- niobium diarsenide(110) slab (space group #139), 12.0 Å film: DFT-PBE electron work function 4.26 eV
- WSiC2 (space group R3m), (11-20) surface, 9.3 Å film: DFT-PBEsol electron work function 4.73 eV
- L12 AuPd3(111) slab, 4.5 Å film: DFT-PBE electron work function 5.28 eV
- Ti2PtNiSi2(100) slab (space group #31), 5.6 Å film: DFT-r2SCAN electron work function 4.55 eV